Computed values

At the DFT-PBEsol level, FeCrSiGe (space group P21) (-0.5% biaxial strain in the (100) plane) shows a distance from silicon to the furthest atom in its first coordination sphere of 2.602 Å and an out-of-plane strain ε⊥ for the (100) orientation of 0.346 %.